Calculated properties

Within PET-OMAD-S+D3(BJ) (machine-learned potential), the (10-10) facet of AlGa5N6 (space group P31m, trigonal) (t_film = 14.3 Å) is found to have a specific surface energy of 2.28 J/m2.